DFT results

[HSE06 hybrid DFT] Cd3 S1 Se4 Zn2 (space group #160), (11-20) face, film thickness 6.2 Å: calculated bandgap = 2.55 eV